Task: estimate the PBEsol on HSE06 geometries result for the model's 7 Si atoms bonded to two O and two Si in the Si in a stack of model of the nitrided Si(001)–SiO<sub>2</sub> interface (remark: atoms' shifts narrowly missed their lab check; one small model of the interface; the frozen core made Si's shifts 12% too large in test molecules).
Answer: mean initial-state ΔBE(Si 2p) relative to the Si interior average 0.91 eV, minimum Si 2p binding-energy shift in the initial-state approximation, referenced to the mean line inside the silicon 0.78 eV and highest Si 2p core-level binding-energy shift without final-state effects, measured from the mean line inside the silicon 1.05 eV

Task: estimate the PBEsol on HSE06 geometries result for the model's 23 Si atoms bonded to four O in the amorphous SiO2 in a stack of SiO2 on 4H-SiC(1-100) (remark: atoms' shifts narrowly missed their lab check; one small model of the interface; the frozen core made Si's shifts 12% too large in test molecules; includes this model's interface dipole).
Answer: mean initial-state Si 2p binding-energy shift (relative to the mean line inside the 4H-SiC) 0.96 eV, lowest initial-state Si 2p binding-energy shift (relative to the mean line inside the 4H-SiC) 0.54 eV and highest initial-state Si 2p binding-energy shift (relative to the mean line inside the 4H-SiC) 1.56 eV